Compound & Symmetry & Method & Result \\
\hline
Au2RuSe3 & P21 & r²SCAN+rVV10 & density 9.61 g/cm³; energy above competing phases 205 meV/atom; cohesive energy 3.84 eV/atom \\
Al$_{2}$O$_{6}$V$_{3}$ & C2/m & r²SCAN+U & density 4.75 g/cm³; energy above competing phases 119 meV/atom \\